SiH3Cl* → SiH2Cl* + H* over Si-terminated NbSi2(10-12) in the presence of 7.8 CH3O per nm² (lateral cell area: 1.53 nm²) was studied in optB88-vdW//rev-vdW-DF2 (remark: the same calculation in rev-vdW-DF2 missed its lab check on clean surfaces' barriers; the surface itself rearranges; the layer rearranges into a higher form than its reference, and a lower one may exist; the barrier may be far too high, as the top wasn't joined to the reactant; no saddle, as the path falls straight to the products), where its energy of the proposed path's top above the separately adsorbed products equals 0.72 eV and its energy of the proposed path's top relative to the gas-phase reactant equals 0.63 eV.